hybrid DFT (HSE06) run on KTlAu₂I₄ (I222), -3.6% biaxial strain in the (010) plane (remark: doubtful) finished: effective mass of electrons = 0.66 m_e
DFT (PBEsol) run on Ti₃W₂Rh (P4/mmm) finished: average volume per atom = 15.1 A^3/atom
SevenNet-l3i5 (machine-learned potential) run on CuAu₆In₂ (C2/m) (remark: without LO-TO splitting) finished: highest-frequency Γ mode without LO–TO splitting = 136 cm⁻¹
SevenNet-0 (machine-learned potential) run on LiBa₂PtO₆ (P4/mmm) finished: heat of formation = -1.44 eV atom⁻¹
DFT (LDA) run on V₇Rh (Im-3m) finished: average volume per atom = 12.6 A^3/atom
DFT (PBEsol) run on ZrTiCoIn (P4mm) finished: D(E) averaged from about 0.2 eV below to about 0.2 eV above EF = 0.999 states/eV per atom, Fermi-surface average of vF = 2.369 10⁵ m/s
DFT (LDA) run on CoRhAs₂ (P-3m1) (remark: doubtful: it includes the strain energy of another functional's geometry) finished: total-energy difference E − E_P21/m = 52.64 meV atom⁻¹
hybrid DFT (HSE06) run on CaTi₂O₅ (P-1) finished: energy at which optical absorption first reaches 10 per micrometre = 4.778 eV, 589 nm reflectivity = 13.32 %, 589 nm refractive index = 2.150, absorption index k at 589 nm = 0.000, 193 nm refractive index = 2.304, absorption index k at 193 nm = 0.993
rev-vdW-DF2 run on ScAl2BN4 (R3m) finished: effective mass of electrons = 2.98 m_e
HSE06+D3(BJ) run on AuCuBi₂O₂S₂ (P-4m2) finished: energy at which optical absorption first reaches 10 per micrometre = 2.167 eV, 589 nm reflectivity = 34.87 %, 589 nm refractive index = 3.855, absorption index k at 589 nm = 0.324, 193 nm refractive index = 2.533, absorption index k at 193 nm = 2.091
SOGGA run on Sr₂MgCl₆ (C2/m) finished: average electronic part of the relative permittivity = 3.199, orientationally averaged refractive index in the long-wavelength limit = 1.788
DFT (PBEsol) run on Li₂BaSnO₄ (I-42m) finished: density = 5.027 g/cm3, average nearest-neighbor distance ⟨dNN⟩ = 2.082 Å, a-axis lattice constant = 5.523 Å, lattice constant c = 7.231 Å, mean Sn-site bond distance (CN = 4) = 1.977 Å
SG4 run on LiCaLuF₆ (P3), +1.6% uniaxial strain along [1-100], other dimensions held (remark: doubtful) finished: directionally averaged hole effective mass (harmonic mean) = 8.893 m_e
DFT (r2SCAN) run on SrAuO₂ (Cmmm) finished: density = 8.418 g/cm3, average nearest-neighbor distance ⟨dNN⟩ = 2.189 Å, a-axis lattice constant = 7.461 Å, lattice constant b = 9.959 Å, lattice constant c = 3.362 Å, avg. 1NN shell distance (Au site) = 2.075 Å
hybrid DFT (HSE06) run on CrSn₂ (P6₂22) finished: net spin moment = 1.17 μB/atom
PET-OMat-S (machine-learned potential) run on Fe₇Mn₃PdNi₃ (P4mm) finished: elastic stiffness c44 = 136.1 GPa, ν (Hill average) = 0.233, longitudinal acoustic velocity (polycrystalline average) = 5.689 km/s, isotropic aggregate VS = 3.355 km/s, ΘD (elastic) = 492.6 K
rev-vdW-DF2 run on Sc₂Rh₄ZnIn (R-3m) (remark: doubtful: it includes the strain energy of another functional's geometry) finished: heat of formation = -0.79 eV atom⁻¹
PET-OMat-S (machine-learned potential) run on LiScNbCoCu₂Al₃ (Pm) finished: K0 = 100 GPa
vdW-DF-C09 run on MgHgZnTe3 (Imm2), +5.4% shear strain between [010] and [001] finished: effective mass of electrons = 0.07 m_e
DFT (PBEsol) run on Sn8S4SeTe3 (C2/m), +2% uniaxial strain along [001], other dimensions held finished: energy difference ΔE with respect to the unstrained lattice = 2.836 meV atom⁻¹, applied uniaxial stress (σ > 0 for tension) = 1.713 GPa
DFT (PBEsol) run on LaCrCl2F4 (I4/mmm), -1% biaxial strain in the (001) plane finished: average volume per atom = 22.0 A^3/atom
DFT (PBEsol) run on Bi₂WO₆ (C2/m), -1.5% uniaxial strain along [010] finished: computed electronic band gap = 1.91 eV
DFT (PBEsol) run on TaNbW₂Ru₄Co₈ (I4mm) finished: average volume per atom = 12.3 A^3/atom
hybrid DFT (HSE06) run on Hf5Cd4Al (P4/mmm) finished: average volume per atom = 20.6 A^3/atom